{"formula": "Pd2Au6Al", "case": "(100) film, about 14 Å thick (on the ordered crystal's own axes), with Pt for the outermost Au", "xc": "PBEsol", "average distance from each atom to its closest neighbor [Å]": 2.622, "vertical distance between the top and bottom atoms [Å]": 12.14, "separation between a replacement atom and the closest atom in the rest of the thin film [Å]": 2.443}
{"formula": "Ag2CaSe4Si", "sg": "I222", "case": "(100) slab, 14.1-Å-thick slab", "xc": "r2SCAN+D3(BJ)", "ionization energy [eV]": 5.2}
{"formula": "Nb5Ni", "sg": "Cmmm", "xc": "vdW-DF3-opt2", "DOS within ~0.2 eV of E_F [states/eV per atom]": 1.019}
{"formula": "Pt2Se3Te", "sg": "C2/m", "xc": "r2SCAN+rVV10", "DOS within ~0.4 eV of E_F [states/eV per atom]": 0.278}